{"compound": "isolated S atom adsorbed on the basal plane of single-layer 1T-PtS₂", "method": "transition-state theory on HSE06//r²SCAN+rVV10", "remark": "the same calculation in r2SCAN+rVV10 missed its lab check on barriers; the prefactor is assumed, and may be tenfold off", "per-path rate constant for hopping in the lowest-barrier direction at 25 °C [s⁻¹]": 8.1e-12, "per-path rate constant for hopping in the lowest-barrier direction at 100 °C [s⁻¹]": 6.4e-07, "per-path rate constant for hopping in the lowest-barrier direction at 250 °C [s⁻¹]": 0.27, "per-path rate constant for hopping in the lowest-barrier direction at 400 °C [s⁻¹]": 370}
{"compound": "low quartz (SiO₂)", "system": "Ge–Na complex (Ge_Si–Naᵢ), overall spin moment 1 μB when the defect charge is 0, 0 μB when it is -1, metastable arrangement when it is 0", "method": "DD-r²SCAN", "remark": "it has rearranged away from the named sites; one charge is never the lowest (negative U)", "charge-state transition level (0/−1) referenced to the VBM [eV]": 5.84, "charge-state transition level (0/−1) under the CBM [eV]": 4.74}